First-principles data

| Crystal | Case | Method | Remark | Change in ionisation energy from the bare film (from the bulk band edge, mean of both faces) [eV] |
|---|---|---|---|---|
| a free-standing (100) film of 6 cation layers cut from polar orthorhombic (Pca21) HfO2 | polar axis c, with 2 HF taken up on each face per 25 Å² cell | one-shot HSE06 on r2SCAN+rVV10 orbitals and geometries | not checked against measurements; sensitive to the arrangement of H | -0.46 |
| m-Hf0.5Zr0.5O2 (001) slab in vacuum (P21/c, 6 cation layers) | layered Hf/Zr ordering, 1 adsorbed HCl per face, 27 Å² surface cell | one-shot HSE06 on r2SCAN+rVV10 orbitals and geometries | not checked against measurements; sensitive to the arrangement of H | 0.12 |